Simulation summary

LDA predicts that MgSi (No. 11) has an elastic shear modulus of 31 GPa and a Young's modulus of 80 GPa.

PBEsol gives NiRh3 (I4/mmm) an elastic shear modulus of 139 GPa and a Young's modulus of 356 GPa.

r²SCAN predicts that Cu2CdSnSe2S2 (No. 5) has an elastic shear modulus of 24 GPa and a Young's modulus of 64 GPa.

r²SCAN gives Sc7GeS5 (No. 63) an elastic shear modulus of 55 GPa and a Young's modulus of 139 GPa.